Within r²SCAN+rVV10, β-tantalum oxynitride (space group P2₁/c) is found to have a formation energy of -2.25 eV atom⁻¹.
Zn3Al2S6 (space group Cm) was studied in HSE06 hybrid DFT, where its calculated Eg equals 3.67 eV.
Within r2SCAN meta-GGA, ScMoO₄ (space group P1̄) is found to have a mass per unit volume of 4.95 g/cc and an atomisation energy per atom of 6.30 eV atom⁻¹.
Within r2SCAN meta-GGA, ordered Ti₂In₀.₅Al₀.₅N (space group Pmma) (remark: without scattering by electrons; metallic, and in good metals electrons carry most of the heat; the lattice part leaves out scattering by electrons, so may be too high) is found to have a lattice contribution to the thermal conductivity along a at 300 K (Boltzmann transport, r2SCAN functional) of 7.44 W/mK, a r2SCAN lattice thermal conductivity κL in the b direction at 300 K from the phonon Boltzmann equation of 18.41 W/mK, a c-axis phonon thermal conductivity κph at T = 300 K (Boltzmann transport equation, r²SCAN meta-GGA) of 9.45 W/mK, a directionally averaged lattice thermal conductivity κl at 300 K for a monoisotopic composition (Peierls–Boltzmann equation, r2SCAN) of 12.07 W/mK and a κL along the highest-κ direction at 300 K (r2SCAN, BTE) of 18.41 W/mK.
SiSe (silicon monoselenide) (space group Cmc2₁) (temperature: 300) was studied in Boltzmann equation in the hybrid HSE06+D3, where its average κL at 300 K (HSE06, BTE) equals 11.50 W/mK, its lattice thermal conductivity along the least conductive direction at 300 K (BTE, HSE06) equals 1.70 W/mK, its ratio of κL along the most conductive direction to that along the least conductive at 300 K (Boltzmann transport, HSE06) equals 10.73, its average fractional linewidth Γ/ω at T = 300 K from the HSE06 phonon BTE equals 1.19 % and its wave-like tunneling fraction of κL at 300 K from the Boltzmann transport equation with HSE06 equals 0.45 %.
Within r2SCAN meta-GGA, Ga₂ZrO₅ (space group Pnma) is found to have a formation energy of -2.62 eV atom⁻¹.
Within r²SCAN, with independent particles, PbTaS2 (space group P63/mmc) is found to have an Im(ñ) of the film at 248 nm of 1.49 and a film RI at 248 nm of 2.66.
Within r²SCAN+U, the (110) facet of Ba₂NiWO₆ (barium nickel tungstate) (space group Fm3̄m) is found to have a surface energy σ of 1.08 J m⁻².
Within the Bethe-Salpeter equation for an X-ray absorption spectrum (on r²SCAN's bands), AgOCN (silver cyanate) (space group P2₁/m) is found to have a C K-edge XANES first-peak cross section (BSE) of 10.1 Mb.
ordered AlSb₀.₅P₀.₅ (space group P4̄m2) was studied in HSEsol, of the electrons alone, at long wavelengths, where its birefringence equals 0.043 and its refractive index equals 2.966.
Within r²SCAN+U+rVV10, TlCrO3 (space group Pnma) is found to have a shear modulus G of 92 GPa and a tensile modulus of 240 GPa.
Within r2SCAN meta-GGA, Nb2Cr2C3 (space group Cmcm) is found to have a magnetic moment per atom of 0.00 μ_B/atom.